Calculated properties

r2SCAN run on La6FeSn2S14 (space group P3) finished: occupied Sn 5s band centre relative to the VBM = -9.25 eV, 5p orbital population per Sn atom (occupied states) = 1.9, 3p orbital population per S atom (occupied states) = 4.7, occupied S 3p band centre relative to the VBM = -2.95 eV
r2SCAN run on Cd1 Cu2 S1 Se3 Si1 (space group Cm) finished: occupied Se 4p band centre relative to the VBM = -3.65 eV, 3p orbital population per S atom (occupied states) = 4.9, occupied S 3p band centre relative to the VBM = -4.30 eV
r²SCAN+U+rVV10 run on Br2 Cl1 Mn1 Tl1 (space group P4/mmm) finished: occupied Br 4p band centre relative to the VBM = -1.53 eV, 3p orbital population per Cl atom (occupied states) = 5.6, occupied Cl 3p band centre relative to the VBM = -2.06 eV
r²SCAN+rVV10 run on As4 S3 Se2 (space group C2/c) finished: occupied S 3p band centre relative to the VBM = -3.34 eV
r²SCAN+rVV10 run on I2 S1 Yb2 (space group R3̄m) finished: occupied I 5p band centre relative to the VBM = -4.04 eV
r2SCAN run on FePa2S6 (space group P21/c) finished: occupied S 3p band centre relative to the VBM = -3.13 eV
r²SCAN+U run on Ce2 Cl4 S1 (space group C2/c) finished: occupied Cl 3p band centre relative to the VBM = -3.23 eV
r²SCAN+U run on Ag2 Cl8 Cs3 Pu1 (space group C2/m) finished: occupied Pu 5f band centre relative to the VBM = -0.58 eV, 3p orbital population per Cl atom (occupied states) = 5.6, occupied Cl 3p band centre relative to the VBM = -2.61 eV
r²SCAN+U+rVV10 run on Cl12 Mn5 Pb1 (space group C2/m) finished: occupied Cl 3p band centre relative to the VBM = -2.48 eV
r²SCAN+U+rVV10 run on Br4 Ge1 Mn1 (space group C2/m) finished: occupied Br 4p band centre relative to the VBM = -2.57 eV
r2SCAN run on As2 Ga1 Li3 (space group Ibam) finished: occupied As 4p band centre relative to the VBM = -2.11 eV
r²SCAN+rVV10 run on Br6 I2 Pu1 (space group C2/c) finished: occupied Br 4p band centre relative to the VBM = -2.41 eV
r²SCAN+rVV10 run on As3 Ba2 U1 (space group C2/m) finished: occupied As 4s band centre relative to the VBM = -9.11 eV, 4p orbital population per As atom (occupied states) = 4.2, occupied As 4p band centre relative to the VBM = -1.15 eV
r²SCAN+rVV10 run on CsAgYCl5 (space group C2/c) finished: occupied Cl 3p band centre relative to the VBM = -2.26 eV
r2SCAN run on Cu2 Na2 Np1 Se4 (space group C2/m) finished: occupied Se 4p band centre relative to the VBM = -3.10 eV
r²SCAN+rVV10 run on KCu2NbSe4 (space group Ama2) finished: occupied Se 4p band centre relative to the VBM = -2.90 eV